{"formula": "Cu4NiPt2Rh", "sg": "I4/mmm", "case": "-0.5% isotropic strain within the (001) plane", "xc": "WC", "DOS within ~0.2 eV of E_F [states/eV per atom]": 1.423}
{"formula": "GePd3RuSi3", "sg": "R3", "case": "at the lattice parameters of RuCo3GeSi3", "xc": "LDA", "DOS within ~0.2 eV of E_F [states/eV per atom]": 0.313}
{"formula": "CN3Nb3Ti", "sg": "P3m1", "xc": "LDA", "DOS within ~0.2 eV of E_F [states/eV per atom]": 0.440}
{"formula": "Ru2CoAgAl6", "sg": "Amm2", "xc": "HSE06", "DOS within ~0.2 eV of E_F [states/eV per atom]": 0.263}